Calculated properties

compound  case  functional  remark  stable charge across the gap of Si [e]
a Si dangling bond (backed by three Si) with added OH near the interface of nitrided SiO2 on Si(001)  1.4 Å into the Si from interface 1  r2SCAN  one site in one model; shallow levels aren't counted; a lower structure may be missing  0.00